DFT results

formula & case & theory & remark & In 3d binding energy relative to the average for indium in the defect-free film [eV] \\
\hline
a-InGaZnO$_{4}$ at a low density of 4.75 g/cm³ & In atom (neighbours O at 2.02, 2.05, 2.09, 2.19 and 2.28 Å; nearest metal Ga at 2.93 Å; 3.17 Å from the defect) at interstitial H (charge +1; as a hydroxyl; nearest metals Zn at 2.4 Å, In at 2.5 Å, Zn at 2.8 Å, Zn at 2.9 Å and Ga at 3.2 Å) & r²SCAN ΔSCF & not checked against measurements; a learned potential made the glass; includes a lasting rearrangement of the glass; without the cell's charged background, about 0.2 eV higher per unit of positive charge & 0.04 \\